Calculated properties

1. CoSbZn (Pnma, #62): r2SCAN ω$_p$ 2.79 eV, root-mean-square Fermi velocity 2.90 ×10⁵ m/s, product of resistivity and mean free path 20.1 ×10⁻¹⁶ Ω m², lowest Drude plasma frequency 1.66 eV, ħω_p (max) 3.27 eV, product of resistivity and electron mean free path along the most favourable axis 15.5 ×10⁻¹⁶ Ω m²